First-principles data

| Crystal | System | Theory | Remark | Initial-state O 1s binding-energy shift (relative to its element's mean in the defect-free film) [eV] | Initial-state O 1s binding-energy shift (relative to the same atom without the defect) [eV] |
|---|---|---|---|---|---|
| a-InGaZnO4 (cooling rate 270 K/ps) | O atom (bonded to 2 In and 1 Ga; 3.17 Å from the defect) at an O vacancy holding one H (charge +1; as H on metal; the missing O was bonded to 2 In and 1 Ga; nearest metals Ga at 1.9 Å, In at 2.3 Å, In at 2.6 Å, Zn at 2.8 Å and In at 3.1 Å) | r2SCAN | not checked against measurements; a learned potential made the glass; without the cell's charged background, about 0.2 eV higher per unit of positive charge; with the core hole its sign may differ | 0.30 | 0.15 |